compound; space group; system; theory; remark; result
thortveitite-type Y2Si2O7; -; Ru_Si center, with 10% ruthenium; HSE06; -; "computed largest energy gap near the Fermi level 3.151 eV; computed HOMO-LUMO gap 3.151 eV"
Ag2CdSiS2Se2; Fmm2; O substituting for S, 1 in 8; PBE0-1/3+SOC; -; "computed largest energy gap near the Fermi level 2.461 eV; computed HOMO-LUMO gap 2.461 eV"
Na3InP2O8; C2/m; N substituting for O (site 3 of 3), 1 in 24; r2SCAN+D3(BJ)-ATM; doubtful; computed largest energy gap near the Fermi level 2.528 eV
HfVO4; C2/m; -; B3LYP; -; "computed largest energy gap near the Fermi level 3.216 eV; computed HOMO-LUMO gap 3.216 eV; maximum site-projected spin moment 0.783 Bohr magnetons"
Ag2HgSnS3Se; Cm, no. 8; O_S center (site 1 of 2), 1 of 12 replaced; HSE03; -; "computed largest energy gap near the Fermi level 0.514 eV; computed HOMO-LUMO gap 0.514 eV"
Co2Ge3O8; C2/m, no. 12; Sn_Ge center (site 2 of 2), 1 of 6 replaced; r2SCAN; -; "computed largest energy gap near the Fermi level 1.459 eV; computed HOMO-LUMO gap 1.459 eV"
pyrochlore Lu2Ge2O7; Fd-3m; -; PBEsol; -; "computed largest energy gap near the Fermi level 3.288 eV; computed HOMO-LUMO gap 3.288 eV"
Cs2HfBrI5; I4mm, no. 107; -; HSE06+SOC; -; "computed largest energy gap near the Fermi level 2.701 eV; computed HOMO-LUMO gap 2.701 eV"